At the PET-MAD-S 1.6 (machine-learned potential) level, HfSTe (space group P2_1/m) (remark: doubtful: it includes the strain energy of another functional's geometry) shows a total-energy difference E − E_R-3m of -19.84 meV/atom.
According to PBEsol+DMFT, Co4Ga3Sn (space group R-3m) has a long-time d-shell moment in the paramagnet (maximum over sites) of 0.349 μB, a largest instantaneous d-electron local moment of 1.381 μB and an effective mass enhancement of 1.653.
According to DFT-r2SCAN, As3BIn4Sb2 (space group Cm) has a mean bond length between the In site and its 4 nearest neighbours of 2.694 Å.
According to DFT-PBEsol, BaCu3O4 (space group Pm-3n) (remark: doubtful: two programs disagree under PBEsol) has a ΔEf of -0.98 eV/atom.
According to SevenNet-l3i5 (machine-learned potential), F4O2TeTl2 (space group I4/m) has an average volume per atom of 20.2 Å3/atom.
At the PET-MAD-S 1.6 (machine-learned potential) level, Rb2SrZn2S4 (space group C2/m) (on the lattice of Cs2SrZn2S4) shows a bulk modulus B of 18 GPa.
At the DFT-HSE06 level, Ba2HfSe4 (space group P2_1/m) (sheared by +1.12% between the [100] and [010] axes) shows a calculated direct gap Eg,dir of 2.999 eV, a strain energy Es of 0.009 meV/atom and a shear stress σs of 0.009 GPa.
According to GLLB-SC, CH4N2Te (space group P4/nmm) has a calculated direct gap Eg,dir of 4.684 eV.
According to rev-vdW-DF2, nickel gallium sulfide (NiGa2S4) (space group C2/m) ((001)-plane biaxial strain: -3%) has a largest Ga–ligand distance in the first coordination shell of 2.313 Å and a lattice strain perpendicular to the (001) planes of 1.748 %.
At the PET-MAD-S 1.6 (machine-learned potential) level, Ga2Po4Zn (space group Aem2) shows an average volume per atom of 33.1 Å3/atom.
At the DFT-HSE06 level, CaCoIn (space group Pnma) (under 1.5 GPa) shows an average volume per atom of 20.1 Å3/atom.
According to GFN1-xTB (tight binding), GaAl3SbAs3 (space group P3m1) (+1.2% biaxial strain in the (0001) plane) has a strain energy Es of 2.617 meV/atom and an avg. in-plane stress (+ = tension) of 1.475 GPa.